Computed values

PuK2Cl6 in #12, (110) facet, 11.7 Å film; PET-OMat-S (machine-learned potential) (remark: doubtful: the cells may differ in a second way, such as a distortion that only some of them made, so their differences needn't come from the stated change); surface energy γ 0.0 J m⁻²
TiNa2O3, film, in (001) orientation,, about 8 Å thick, with Li for the outermost Na; HSE; ionization energy 7.3 eV
UCaLiF8 in #82, neutral fluorine-site vacancy (2-fold site), 33-atom cell; GGA-PBEsol; total spin moment per cell 4 μ_B; maximum atom-resolved spin moment 1.181 μ_B
Ni7Cr in #225, neutral carbon interstitial, 32-atom cell; BEEF-vdW; average DOS within approximately ±0.4 eV of the Fermi level 1.455 states/eV per atom; spin polarisation near the Fermi level -6.67 %; total spin moment per cell 17.01 μ_B; maximum atom-resolved spin moment 2.082 μ_B